## Mn₂O₃ (manganese oxide) in R3̄, No. 148
r²SCAN+U shifted to the HSE06 gap results
long-wavelength limit of the optical refractive index n_∞: 2.79
optical permittivity ε_opt: 7.77
589 nm refractive index: 3.49
birefringence in the long-wavelength limit: 0.112
Δn at 589 nm: 0.564
absorption threshold for vertical transitions at α = 1 μm⁻¹: 1.49 eV
measured: Mn2O3 (bixbyite, Ia-3): refractive index = 2.45 (at 589 nm, mineral, cubic form stabilised by trace Fe)

## Na2Tl2Se3 in C2/m
r²SCAN+rVV10 shifted to the HSE06 gap results
long-wavelength limit of the optical refractive index n_∞: 3.55
optical permittivity ε_opt: 12.6
birefringence in the long-wavelength limit: 2.686
Δn at 589 nm: 1.943
absorption threshold for vertical transitions at α = 1 μm⁻¹: 0.97 eV
computed optical absorption onset relative to E_g: 0.22 eV

## W2Co3Rh3 in Pm
DFT (r2SCAN) results
average volume of tungsten atoms by Bader partitioning: 13.4 Å^3
average volume of cobalt atoms by Bader partitioning: 10.8 Å^3
average volume of rhodium atoms by Bader partitioning: 14.9 Å^3

## Sc₈Ge₃SbTe₄ in R3̄m, No. 166
DFT (r2SCAN) results
interband contribution to ε_2 at 3 eV: 12
interband contribution to ε_2 at 5 eV: 7.5

## Cs₂RbAu₃Sb₂ (cesium rubidium gold antimonide) in R3̄m, No. 166
r²SCAN+rVV10 results
computed lowest direct bandgap: 1.62 eV
computed band gap with SOC: 1.34 eV

## Tl₃PO₄ in P6₃, No. 173
DFT (r2SCAN) results
n(O 2p) per atom summed over filled states: 5.0
centre of gravity of the occupied O 2p states with respect to the top of the valence band: -3.20 eV

## MnZr₄Te₈ (manganese zirconium telluride) in C2/m, No. 12
r²SCAN+rVV10 results
formation energy from the elements: -1.01 eV/atom

## CePd5Ge3 in Pnma
DFT (r2SCAN) results
cell volume per atom: 17.1 Å³/atom

## Mg₂HfTi intermetallic in R3m, No. 160
DFT (r2SCAN) results
G-modulus: 41.0 GPa
Young's modulus E: 102 GPa
Poisson's ratio (μ): 0.25
mass density: 5.41 g/cm^3
inverse volume compressibility: 67.5 GPa
universal anisotropy: 0.98

## Sc₇CBr₁₂ in R3, No. 146
r²SCAN+rVV10 results
principal EFG component V_zz at the C site: -0.043 ×10²¹ V/m²
quadrupole asymmetry parameter for carbon: 0.14

## Y₂Ni₃PdGa₄ intermetallic in P4̄m2, No. 115
DFT (r2SCAN) results
interband contribution to ε_2 at 0.5 eV: 92
interband contribution to ε_2 at 0.75 eV: 62
interband contribution to ε_2 at 1 eV: 42
interband contribution to ε_2 at 1.25 eV: 24
interband contribution to ε_2 at 1.5 eV: 16
interband contribution to ε_2 at 2 eV: 13

## CoRuGaAl intermetallic in F4̄3m, No. 216
DFT (r2SCAN) results
average volume of cobalt atoms by Bader partitioning: 13.6 Å^3
average volume of ruthenium atoms by Bader partitioning: 20.1 Å^3
average volume of gallium atoms by Bader partitioning: 11.2 Å^3
average volume of aluminum atoms by Bader partitioning: 5.2 Å^3

## C₃₄H₂₂N₄O₈ in P1̄, No. 2
r²SCAN with spin–orbit coupling results
r2SCAN band gap with spin-orbit coupling: 2.39 eV

## Y₄RuCu₂In intermetallic in R3̄m, No. 166
DFT (r2SCAN) results
interband contribution to ε_2 at 0.5 eV: 65
interband contribution to ε_2 at 0.75 eV: 54
interband contribution to ε_2 at 1 eV: 37
interband contribution to ε_2 at 1.25 eV: 17
interband contribution to ε_2 at 1.5 eV: 12
interband contribution to ε_2 at 2 eV: 14

## Ba₃InZr₂O₉ (barium indium zirconium oxide) in P3̄m1, No. 164
DFT (r2SCAN) results
remark: metallic, and in good metals electrons carry most of the heat
ratio of bulk to shear moduli (K/G): 1.86
longitudinal sound velocity: 6.20 km s⁻¹
transverse acoustic velocity: 3.47 km s⁻¹
average acoustic velocity: 3.87 km s⁻¹
T_D: 466 K
minimum phonon thermal conductivity: 1.2 W/mK

## HfPt₆Al intermetallic in P4/mmm, No. 123
DFT (r2SCAN) results
formation energy from the elements: -0.95 eV/atom